Relaxed structures from a DFT study of Si on Ga's site at the Ga core of the 90° Shockley partial in GaP (F-43m)

They can include metastable forms and reference structures, such as a clean host or a free molecule. Learned potentials proposed many of the starting structures, and made any amorphous part.

The defect in the dipole's cell (Ga287P288Si, charge +1), relaxed in r2SCAN:
576
Lattice="18.8726 -18.9398 0.0166 21.1277 18.9398 -0.0294 0 0 15.4207" pbc="T T T"
Ga 21.845 -15.373 0.011
P 15.071 -13.01 0.01
Ga 17.304 -12.218 0.01
P 10.558 -9.855 0.021
P 17.275 -9.853 0.008
Ga 19.505 -9.068 0.006
P 19.545 -6.705 0.006
P 26.161 -6.724 0.001
Ga 28.376 -5.966 0.021
Ga 8.264 -5.881 0.016
Ga 21.773 -5.914 0.003
P 34.829 -3.651 -0.008
P 28.439 -3.599 0.016
P 8.175 -3.518 0.013
P 21.899 -3.549 0
Ga 3.652 -2.757 0.013
Ga 17.501 -2.756 0
P 17.839 -0.407 0.001
Ga 1.043 0.398 0.015
P 34.079 2.716 0.003
P 20.337 2.76 -0.004
P 13.826 2.886 -0.008
Ga 16.022 3.611 0
Ga 22.578 3.562 -0.006
Ga 36.306 3.566 -0.013
P 22.685 5.922 -0.002
P 29.431 5.866 0.034
P 16.079 5.952 0.006
Ga 18.287 6.724 -0.001
Ga 24.925 6.705 0.003
Ga 31.677 6.691 0
P 11.658 9.032 -0.01
P 18.298 9.075 0.003
P 24.957 9.071 -0.001
Ga 13.874 9.802 0.026
Ga 20.508 9.869 -0.005
Ga 27.192 9.865 0.01
P 20.464 12.229 -0.01
P 27.164 12.235 -0.006
Ga 16.045 12.94 -0.006
Ga 22.679 13.02 -0.012
P 22.564 15.381 -0.022
Ga 18.12 16.148 -0.022
P 3.291 -0.402 0.068
Ga 7.617 0.37 0.054
Ga 29.415 3.477 0.089
P 13.846 12.149 0.068
Ga 30.659 -2.895 0.225
Ga 13.412 0.586 0.226
P 31.26 -0.602 0.75
Ga 11.18 0.573 1.262
P 33.326 -0.601 1.642
P 11.774 -3.427 1.79
P 10.521 2.852 1.763
P 16.324 -16.168 1.934
Ga 18.541 -15.368 1.938
P 18.427 -13.01 1.935
P 25.034 -12.976 1.912
Ga 13.913 -12.249 1.94
Ga 20.642 -12.22 1.934
P 13.909 -9.863 1.933
P 20.611 -9.861 1.931
P 27.226 -9.879 1.904
Ga 16.154 -9.066 1.938
Ga 22.823 -9.067 1.931
Ga 29.442 -9.143 1.931
P 29.431 -6.811 1.935
P 16.196 -6.694 1.941
P 22.857 -6.711 1.929
P 9.45 -6.628 1.939
Ga 18.444 -5.913 1.935
Ga 25.074 -5.942 1.926
Ga 11.711 -5.817 1.875
P 25.169 -3.579 1.921
P 4.823 -3.527 1.948
P 18.574 -3.548 1.939
Ga 33.749 -2.923 1.933
Ga 27.381 -2.825 1.937
Ga 14.128 -2.7 1.903
Ga 20.822 -2.748 1.925
P 27.708 -0.464 1.867
P 21.148 -0.395 1.907
Ga 23.412 0.405 1.858
Ga 37.748 0.412 1.892
P 4.092 2.763 1.907
P 17.044 2.759 1.928
P 23.699 2.758 1.911
Ga 32.838 3.437 1.932
Ga 25.978 3.524 1.919
Ga 6.253 3.627 1.903
Ga 19.26 3.557 1.928
Ga 12.724 3.681 1.88
P 32.793 5.841 1.919
P 19.363 5.917 1.927
P 26.056 5.897 1.925
P 12.769 6 1.931
Ga 8.36 6.723 1.889
Ga 14.991 6.72 1.934
Ga 21.584 6.717 1.927
P 21.615 9.08 1.925
P 28.335 9.068 1.938
Ga 17.191 9.845 1.931
Ga 23.841 9.874 1.925
P 17.147 12.198 1.931
P 23.811 12.241 1.919
Ga 19.345 13.002 1.919
Ga 26.04 13.046 1.924
P 19.23 15.361 1.906
Ga 21.423 16.168 1.903
P 21.101 18.53 1.905
Ga 9.44 -9.026 1.952
Ga 31.628 -6.059 2.04
Ga 7.056 -2.686 1.977
P 14.64 -0.383 1.978
Ga 4.443 0.403 1.976
Ga 16.84 0.395 1.952
Ga 28.311 6.677 1.965
P 14.985 9.059 1.95
P 6.734 -0.322 2.097
P 30.49 2.656 2.067
P 31.586 -3.721 2.172
Ga 29.859 0.366 2.377
P 11.308 -0.33 3.506
Ga 26.602 0.384 3.746
Ga 34.297 0.389 3.715
Ga 26.119 -9.123 3.843
P 12.814 -6.629 3.834
Ga 24.12 -2.77 3.845
Ga 10.748 -2.634 3.76
P 24.395 -0.411 3.82
P 36.592 -0.414 3.76
Ga 1.069 0.403 3.838
P 34.051 2.739 3.837
P 13.722 2.764 3.804
P 7.28 2.882 3.842
Ga 15.942 3.546 3.841
Ga 22.591 3.557 3.843
Ga 36.3 3.555 3.825
Ga 9.458 3.677 3.774
P 22.697 5.924 3.849
P 9.472 6.004 3.801
Ga 24.937 6.715 3.85
P 24.977 9.09 3.849
P 20.456 12.216 3.847
P 27.219 12.293 3.846
Ga 22.669 13.011 3.844
P 22.55 15.371 3.832
Ga 18.122 16.17 3.825
P 19.658 -16.174 3.859
Ga 21.865 -15.376 3.862
P 15.068 -13.021 3.862
P 21.745 -13.021 3.859
Ga 17.302 -12.226 3.861
Ga 23.943 -12.224 3.861
P 10.559 -9.863 3.874
P 17.277 -9.862 3.86
P 23.909 -9.875 3.854
Ga 19.507 -9.074 3.859
Ga 12.793 -9.023 3.854
P 26.121 -6.782 3.85
P 19.548 -6.712 3.858
Ga 28.338 -6.092 3.862
Ga 15.082 -5.871 3.866
Ga 21.772 -5.916 3.855
Ga 8.336 -5.77 3.872
P 28.331 -3.772 3.85
P 21.895 -3.556 3.851
P 34.838 -3.62 3.877
P 15.181 -3.5 3.875
P 8.355 -3.353 3.873
Ga 3.631 -2.765 3.864
Ga 17.474 -2.739 3.864
P 3.297 -0.405 3.861
P 17.83 -0.391 3.914
Ga 13.523 0.384 3.883
Ga 20.086 0.403 3.865
P 27.075 2.714 3.872
P 20.348 2.76 3.852
P 16.046 5.905 3.86
P 29.426 5.86 3.919
Ga 18.261 6.694 3.854
Ga 31.678 6.68 3.856
Ga 11.679 6.752 3.857
P 11.668 9.082 3.858
P 18.285 9.052 3.855
Ga 13.89 9.806 3.887
Ga 20.496 9.855 3.852
Ga 27.218 9.903 3.858
P 13.869 12.14 3.926
Ga 16.049 12.962 3.865
Ga 29.401 3.471 3.985
Ga 30.445 -2.923 4.103
Ga 7.725 0.572 4.103
P 29.878 -0.615 4.646
Ga 9.943 0.577 5.165
P 27.803 -0.608 5.513
P 33.42 -0.464 5.691
Ga 37.727 0.403 5.699
P 10.52 2.824 5.668
Ga 12.722 3.58 5.748
Ga 8.367 6.738 5.746
P 21.116 18.541 5.732
P 16.305 -16.175 5.783
Ga 18.532 -15.379 5.787
P 18.42 -13.018 5.79
P 25.039 -12.98 5.795
Ga 13.947 -12.21 5.79
Ga 20.638 -12.23 5.789
P 20.607 -9.87 5.787
P 27.223 -9.861 5.776
P 13.925 -9.836 5.78
Ga 16.168 -9.056 5.786
Ga 22.819 -9.077 5.782
Ga 29.437 -9.117 5.804
Ga 9.439 -9.027 5.8
P 29.432 -6.782 5.811
P 16.208 -6.691 5.781
P 22.847 -6.723 5.783
P 9.448 -6.63 5.797
Ga 25.064 -5.969 5.78
Ga 18.452 -5.912 5.784
Ga 11.705 -5.81 5.777
P 4.798 -3.555 5.785
P 18.583 -3.552 5.781
P 25.136 -3.615 5.78
P 11.756 -3.415 5.772
Ga 27.344 -2.916 5.761
Ga 20.829 -2.753 5.78
Ga 33.732 -2.83 5.789
Ga 7.016 -2.7 5.784
Ga 14.081 -2.675 5.822
P 21.156 -0.401 5.787
Ga 4.287 0.397 5.821
Ga 16.679 0.404 5.832
Ga 23.387 0.414 5.767
P 4.064 2.766 5.782
P 17.011 2.758 5.777
P 23.68 2.766 5.78
Ga 19.244 3.546 5.773
Ga 32.921 3.546 5.804
Ga 6.238 3.614 5.791
Ga 25.945 3.551 5.775
P 12.756 5.933 5.765
P 19.356 5.91 5.78
P 26.044 5.917 5.785
P 32.843 5.913 5.781
Ga 14.967 6.697 5.79
Ga 21.58 6.706 5.775
Ga 28.297 6.701 5.82
P 14.982 9.043 5.809
P 21.611 9.07 5.777
P 28.33 9.084 5.793
Ga 17.189 9.83 5.783
Ga 23.837 9.861 5.776
P 17.155 12.182 5.782
P 23.802 12.225 5.769
Ga 19.346 13.008 5.772
Ga 26.029 13.026 5.768
P 19.231 15.371 5.757
Ga 21.426 16.177 5.759
Ga 31.638 -6.044 5.866
P 31.605 -3.703 5.95
P 6.475 -0.384 5.857
P 14.381 -0.321 5.94
P 30.686 2.704 5.927
Ga 31.283 0.409 6.231
P 9.793 -0.369 7.372
Ga 10.401 -2.665 7.615
P 24.549 -0.412 7.632
Ga 26.853 0.387 7.583
Ga 34.535 0.375 7.571
Ga 9.49 3.629 7.625
P 19.64 -16.176 7.719
Ga 21.842 -15.376 7.721
P 15.073 -13.01 7.72
P 21.748 -13.014 7.717
Ga 17.306 -12.219 7.721
Ga 23.941 -12.187 7.709
P 10.558 -9.852 7.731
P 17.277 -9.853 7.718
P 23.922 -9.839 7.71
Ga 19.508 -9.069 7.716
Ga 26.137 -9.072 7.703
Ga 12.8 -9.042 7.71
P 12.839 -6.662 7.688
P 19.547 -6.705 7.716
P 26.161 -6.72 7.712
Ga 28.377 -5.963 7.731
Ga 8.264 -5.875 7.726
Ga 15.1 -5.895 7.711
Ga 21.775 -5.915 7.713
P 21.9 -3.55 7.711
P 28.44 -3.596 7.726
P 34.832 -3.646 7.702
P 8.175 -3.513 7.723
P 15.226 -3.534 7.706
Ga 3.653 -2.755 7.723
Ga 17.497 -2.753 7.711
Ga 24.131 -2.76 7.703
P 17.831 -0.404 7.711
P 36.739 -0.42 7.659
Ga 1.046 0.399 7.725
Ga 20.064 0.404 7.695
P 27.112 2.734 7.676
P 34.082 2.717 7.713
P 7.333 2.775 7.691
P 20.328 2.76 7.706
P 13.807 2.888 7.704
Ga 16.002 3.608 7.71
Ga 22.572 3.561 7.704
Ga 36.31 3.567 7.698
P 16.075 5.95 7.716
P 22.683 5.922 7.708
P 29.432 5.867 7.744
P 9.466 5.968 7.659
Ga 11.676 6.716 7.688
Ga 18.281 6.723 7.709
Ga 24.923 6.704 7.713
Ga 31.677 6.693 7.711
P 11.672 9.052 7.7
P 18.298 9.075 7.713
P 24.956 9.071 7.709
Ga 13.881 9.815 7.737
Ga 20.507 9.868 7.705
Ga 27.191 9.866 7.72
P 20.464 12.229 7.701
P 27.164 12.236 7.704
Ga 16.05 12.946 7.704
Ga 22.679 13.02 7.698
P 22.564 15.381 7.688
Ga 18.123 16.151 7.689
P 3.294 -0.4 7.778
Ga 7.59 0.39 7.757
Ga 29.416 3.478 7.799
P 13.853 12.16 7.779
Ga 30.66 -2.893 7.935
Ga 13.388 0.588 7.944
P 31.262 -0.6 8.46
Ga 11.163 0.584 9.007
P 33.328 -0.599 9.352
P 11.769 -3.415 9.501
P 10.553 2.83 9.547
P 16.326 -16.168 9.646
P 18.428 -13.011 9.646
P 25.041 -12.98 9.621
Ga 13.913 -12.248 9.649
Ga 20.644 -12.223 9.643
P 13.909 -9.861 9.642
P 20.614 -9.863 9.642
P 27.221 -9.862 9.625
Ga 16.155 -9.065 9.647
Ga 22.826 -9.068 9.64
Ga 29.441 -9.138 9.637
P 29.433 -6.806 9.646
P 16.196 -6.692 9.649
P 22.859 -6.712 9.64
P 9.45 -6.625 9.649
Ga 18.444 -5.912 9.644
Ga 25.076 -5.944 9.64
Ga 11.709 -5.807 9.586
P 25.17 -3.581 9.634
P 18.573 -3.547 9.647
Ga 33.75 -2.921 9.643
Ga 27.382 -2.825 9.648
Ga 14.124 -2.694 9.615
Ga 20.821 -2.748 9.634
P 27.708 -0.464 9.578
P 21.146 -0.395 9.615
Ga 23.411 0.404 9.566
Ga 37.751 0.413 9.604
P 4.07 2.763 9.63
P 17.032 2.761 9.642
P 23.697 2.758 9.619
Ga 32.839 3.438 9.642
Ga 25.977 3.524 9.628
Ga 6.234 3.615 9.588
Ga 19.251 3.557 9.64
Ga 12.714 3.675 9.61
P 32.793 5.842 9.629
P 19.361 5.917 9.637
P 26.055 5.897 9.634
P 12.768 6 9.633
Ga 8.365 6.743 9.576
Ga 14.985 6.72 9.643
Ga 21.581 6.716 9.636
P 21.614 9.08 9.635
P 28.335 9.069 9.648
Ga 17.192 9.847 9.642
Ga 23.84 9.874 9.635
P 17.149 12.199 9.641
P 23.811 12.24 9.629
Ga 19.347 13.003 9.63
Ga 26.039 13.045 9.634
P 19.232 15.362 9.617
Ga 21.424 16.169 9.614
P 21.104 18.531 9.617
Ga 18.545 -15.368 9.651
Ga 9.44 -9.023 9.662
Ga 31.629 -6.055 9.749
P 4.822 -3.528 9.659
Ga 7.055 -2.687 9.69
P 14.634 -0.378 9.69
Ga 4.442 0.406 9.688
Ga 16.834 0.397 9.664
Ga 28.311 6.677 9.675
P 14.988 9.061 9.659
P 6.73 -0.33 9.807
P 30.491 2.656 9.777
P 31.587 -3.718 9.883
Ga 29.86 0.366 10.088
P 11.312 -0.332 11.245
Ga 34.296 0.389 11.426
P 12.815 -6.629 11.542
Ga 10.75 -2.636 11.483
P 24.395 -0.411 11.53
P 36.592 -0.413 11.47
Ga 26.602 0.384 11.456
P 34.051 2.739 11.548
P 13.722 2.767 11.537
P 7.275 2.888 11.54
Ga 36.3 3.555 11.536
Ga 9.459 3.668 11.479
P 9.474 5.998 11.498
P 22.55 15.371 11.544
Ga 18.122 16.171 11.536
P 19.658 -16.174 11.579
Ga 21.864 -15.376 11.583
P 15.068 -13.021 11.572
P 21.744 -13.021 11.572
Ga 17.301 -12.226 11.571
Ga 23.942 -12.224 11.556
P 10.559 -9.863 11.583
P 17.277 -9.862 11.569
P 23.908 -9.875 11.566
Ga 19.507 -9.074 11.567
Ga 26.119 -9.124 11.562
Ga 12.793 -9.023 11.563
P 26.121 -6.783 11.569
P 19.548 -6.712 11.567
Ga 28.338 -6.093 11.573
Ga 15.082 -5.872 11.575
Ga 21.772 -5.916 11.564
Ga 8.336 -5.77 11.584
P 28.33 -3.772 11.562
P 21.895 -3.556 11.56
P 34.838 -3.62 11.587
P 15.182 -3.501 11.583
P 8.356 -3.353 11.587
Ga 3.632 -2.764 11.575
Ga 24.12 -2.769 11.556
Ga 17.475 -2.739 11.574
P 3.299 -0.404 11.575
P 17.832 -0.391 11.622
Ga 1.069 0.404 11.552
Ga 13.528 0.388 11.601
Ga 20.088 0.403 11.574
P 27.074 2.714 11.581
P 20.349 2.76 11.559
Ga 15.942 3.547 11.566
Ga 22.591 3.557 11.552
P 16.048 5.906 11.568
P 22.697 5.924 11.558
P 29.426 5.86 11.629
Ga 18.262 6.695 11.564
Ga 24.938 6.715 11.56
Ga 31.678 6.68 11.566
Ga 11.679 6.752 11.552
P 11.668 9.082 11.565
P 18.286 9.053 11.566
P 24.977 9.09 11.559
Ga 13.89 9.806 11.593
Ga 20.497 9.856 11.563
Ga 27.218 9.903 11.568
P 13.869 12.14 11.635
P 20.456 12.217 11.557
P 27.219 12.293 11.557
Ga 16.05 12.962 11.575
Ga 22.67 13.011 11.554
Ga 29.401 3.471 11.695
Ga 30.445 -2.923 11.813
Ga 7.707 0.583 11.805
P 29.878 -0.616 12.357
Ga 9.917 0.566 12.881
P 27.803 -0.608 13.223
P 33.418 -0.466 13.4
Ga 37.724 0.401 13.41
Ga 8.364 6.714 13.43
P 21.114 18.54 13.443
P 16.302 -16.176 13.495
Ga 18.528 -15.379 13.501
P 18.418 -13.018 13.502
P 25.032 -12.973 13.504
Ga 13.946 -12.211 13.5
Ga 20.636 -12.228 13.499
P 20.604 -9.868 13.498
P 27.228 -9.882 13.496
P 13.925 -9.838 13.488
Ga 16.167 -9.058 13.495
Ga 22.816 -9.076 13.49
Ga 29.438 -9.123 13.51
Ga 9.44 -9.03 13.51
P 29.43 -6.787 13.522
P 16.208 -6.693 13.49
P 22.845 -6.722 13.494
P 9.45 -6.633 13.508
Ga 25.062 -5.967 13.493
Ga 18.452 -5.913 13.494
Ga 11.708 -5.821 13.489
P 4.801 -3.552 13.495
P 18.584 -3.553 13.49
P 25.135 -3.613 13.492
P 11.763 -3.428 13.484
Ga 27.343 -2.916 13.472
Ga 20.83 -2.753 13.49
Ga 33.73 -2.832 13.499
Ga 7.019 -2.699 13.496
Ga 14.088 -2.682 13.533
P 21.158 -0.401 13.496
Ga 4.287 0.396 13.536
Ga 16.692 0.402 13.543
Ga 23.388 0.415 13.476
P 4.084 2.767 13.506
P 17.025 2.756 13.491
P 23.682 2.767 13.488
P 10.494 2.852 13.453
Ga 19.255 3.547 13.484
Ga 32.92 3.545 13.514
Ga 6.253 3.629 13.482
Ga 12.733 3.596 13.479
Ga 25.946 3.551 13.484
P 12.761 5.941 13.467
P 19.359 5.911 13.49
P 26.045 5.917 13.495
P 32.842 5.912 13.491
Ga 14.977 6.7 13.498
Ga 21.583 6.707 13.485
Ga 28.297 6.701 13.53
P 14.981 9.044 13.518
P 21.613 9.071 13.487
P 28.33 9.083 13.503
Ga 17.189 9.831 13.494
Ga 23.839 9.862 13.486
P 17.154 12.182 13.492
P 23.804 12.227 13.48
Ga 19.346 13.007 13.483
Ga 26.031 13.027 13.478
P 19.23 15.37 13.468
Ga 21.425 16.176 13.469
Ga 31.636 -6.048 13.575
P 6.479 -0.373 13.576
P 14.395 -0.328 13.65
P 30.685 2.703 13.637
P 31.603 -3.706 13.66
Ga 31.282 0.408 13.942
P 9.803 -0.392 15.075
Ga 10.408 -2.692 15.325
P 24.548 -0.409 15.342
Ga 26.853 0.388 15.293
Ga 34.532 0.373 15.281
Si 9.494 3.628 15.336
P 19.643 -16.176 15.43
P 21.745 -13.012 15.428
Ga 23.935 -12.182 15.42
P 23.919 -9.837 15.421
Ga 26.135 -9.077 15.412
Ga 12.801 -9.048 15.42
P 12.842 -6.67 15.398
Ga 15.102 -5.901 15.421
P 15.231 -3.54 15.417
Ga 24.129 -2.757 15.414
P 36.736 -0.423 15.369
Ga 20.07 0.404 15.406
P 27.112 2.734 15.387
P 7.407 2.804 15.398
P 9.466 5.898 15.367
Ga 11.695 6.695 15.399
